Simulation summary

Formula; Space group; Method; Mean surface energy of the equilibrium shape [J/m²]; Share of the equilibrium shape on its main form of face [%]; Elongation of the equilibrium shape
Hf7AgB12Bi; P3m1, No. 156; r²SCAN; 0.85; 79; 1